According to r²SCAN+rVV10, a surface Hf atom (bonded to 6 O and H; 1.0 Å below the adsorbate-free surface's top heavy atom) beside reacted SiH4 (split into SiH3 (on Hf and O) and H (on Hf)) on pristine monoclinic HfO2(001) (0.95 nm⁻² coverage) (remark: the surface is metastable, as it has a lower form; other products may be lower) has a Hf-O bond length (min) of 2.01 Å, a length of the longest hafnium–oxygen bond of 2.65 Å and a d(Hf–H) of 2.14 Å.